Computed values

Crystal; Symmetry; Case; Theory; Remark; Result
IrNi3B2; C2/m; (110) surface, 10.1 Å film; HSE; doubtful: it includes the strain energy of another functional's geometry; surface formation energy 2.4 J/m^2
AsP3; R3m, No. 160; point defect Si(As), substitution level 1/16; LDA; doubtful: it includes the strain energy of another functional's geometry; substitution energy -0.2 eV
Ga4Ge3Sr2Zn; P-4m2, No. 115; neutral point defect Ge(Ga) (site 3 of 3), relative to the pure elements, supercell of 30 atoms; GGA-PBEsol; -; ΔE_f 0.2 eV
Al5Co3Ru2; P4/mmm, No. 123; (110) surface, 8.2 Å thick film; PET-OMat-S (machine-learned potential); -; surface formation energy 2.1 J/m^2
Ni3InBi; P-6m2; (11-20) surface, 6.4 Å film; GGA-PBEsol; -; surface formation energy 1.0 J/m^2
Ag4In; R-3m, No. 166; (10-11) surface, 5.1 Å thick film; GGA-PBEsol; -; vacuum work function 4.3 eV
ordered Cd0.8Zn0.2Se0.4Te0.6; R3m, No. 160; -; PET-OMat-S+D3(BJ) (machine-learned potential); -; bulk modulus K 44 GPa
Sc4MoAl3; I4/mmm; -; HSE03; -; "elastic tensor component C44 84.34 GPa; Voigt-Reuss-Hill Poisson ratio ν_VRH 0.237"